First-principles data

Compound & System & Functional & Remark & Initial-state chemical shift of the O 1s binding energy from its mean in the defect-free film [eV] & Initial-state contribution to the O 1s binding energy shift, referenced to the same atom with no defect present [eV] \\
\hline
amorphous gallium zinc oxide with an atomic Ga:Zn ratio of 2:1 & O atom (bonded to 3 Ga; 2.87 Å from the defect) at an O vacancy holding one H (charge +1; as H on metal; the missing O was bonded to 3 Ga; nearest metals Ga at 1.8 Å, Ga at 1.9 Å, Ga at 2.8 Å, Ga at 3.5 Å and Ga at 3.7 Å) & DFT-r2SCAN & not checked against measurements; a learned potential made the glass; includes a lasting rearrangement of the glass; without the cell's charged background, about 0.2 eV higher per unit of positive charge; with the core hole its sign may differ & 0.60 & 0.06 \\
a-In–Ga–Zn–O with cation ratio In:Ga:Zn = 3:1:1 & O atom (bonded to 3 In and 1 Zn; 3.01 Å from the defect) at an O vacancy with one H 2.7 Å away (charge -1; as H on metal; the missing O was bonded to 4 In; the metals nearest to the vacant site are In at 1.9 Å, In at 2.3 Å, In at 2.6 Å, In at 2.7 Å and In at 2.8 Å) & DFT-r2SCAN & not checked against measurements; a learned potential made the glass; it may ionize in a larger cell; metals trap two of the electrons, and in HSE06 such forms are almost never as stable as charge +1; without the cell's charged background, about 0.2 eV higher per unit of positive charge; with the core hole its sign may differ & 0.20 & 0.05 \\